DFT results

## gas-phase DI channel e⁻ + CF3CH=CF2 → 2e⁻ + CF3CHCF + F⁺, parent molecule: 1,1,3,3,3-pentafluoropropene
r2SCAN-D4//ωB97X-D3(BJ) results
thermochemical threshold energy at 0 K: 22.90 eV

## gas-phase dissociative electron attachment e⁻ + In(allyl)Me2 → InMe2⁻ + allyl
ωB97M-V//ωB97X-D3(BJ) results
remark: not checked against measurements
thermochemical threshold energy at 0 K: 0.86 eV

## the gas-phase dissociative electron attachment e⁻ + Ga(C5Me5) → Ga⁻ + C5Me5
PBE0-D3(BJ)//ωB97X-D3(BJ) results
remark: not checked against measurements; an atom's spin-orbit lowering may be too small
thermochemical threshold energy at 0 K: 2.96 eV

## gas-phase dissociative ionization e⁻ + Ga(NEtMe)3 → Ga(NEtMe)2⁺ + NEtMe + 2 e⁻
B2GP-PLYP-D3(BJ)//ωB97X-D3(BJ) results
remark: not checked against measurements
thermochemical threshold energy at 0 K: 8.96 eV

## the gas-phase dissociative electron attachment e⁻ + GaOBr → GaO⁻ + Br
ωB97M-V//ωB97X-D3(BJ) results
remark: not checked against measurements
thermochemical threshold energy at 0 K: 0.48 eV

## gas-phase electron-impact dissociative ionization e + CFBr2I → CFBrI⁺ + Br + 2e
ωB97M-V//ωB97X-D3(BJ) results
thermochemical threshold energy at 0 K: 10.23 eV

## gas-phase DEA reaction GeBr2I + e⁻ → GeBr2⁻ + I
CCSD(T)//ωB97X-D3(BJ) results
remark: not checked against measurements
thermochemical threshold energy at 0 K: -0.83 eV

## ion-pair production in the gas phase (e + InH(OH2) → In(OH2)⁺ + H⁻ + e)
r2SCAN-D4//ωB97X-D3(BJ) results
remark: not checked against measurements
thermochemical threshold energy at 0 K: 7.04 eV

## the gas-phase dissociative electron attachment e⁻ + BiOCl → BiCl + O⁻
PBE0-D3(BJ)//ωB97X-D3(BJ) results
remark: not checked against measurements
thermochemical threshold energy at 0 K: 1.88 eV

## gas-phase dissociative ionization e⁻ + Rh(NMe2)2 → Rh(NMe2)⁺ + NMe2 + 2 e⁻
B2GP-PLYP-D3(BJ)//ωB97X-D3(BJ) results
remark: not checked against measurements; a ground state's spin is unsure
thermochemical threshold energy at 0 K: 9.66 eV

## gas-phase ion-pair process e⁻ + AlF(NH2) → AlF⁺ + NH2⁻ + e⁻
B2GP-PLYP-D3(BJ)//ωB97X-D3(BJ) results
remark: not checked against measurements
thermochemical threshold energy at 0 K: 11.30 eV

## dissociative electron ionisation of an isolated TiCl4 molecule giving neutral TiCl3, Cl⁺ and 2 outgoing electrons
PBE0-D3(BJ)//ωB97X-D3(BJ) results
remark: not checked against measurements
thermochemical threshold energy at 0 K: 16.77 eV